Simulation summary

Calculations on MgSeS (Cm) with MS0 yield an energy relative to the composition-weighted average of MgSe2 and MgS2 in their R-3m forms of 21.63 meV/atom.

With HSE06, we obtain for ordered MgSe1.5S0.5 (Pm) (remark: doubtful: the cell and its end members may not have kept one structure) an energy relative to the composition-weighted average of MgSe2 and MgS2 in their R-3m forms of 14.08 meV/atom.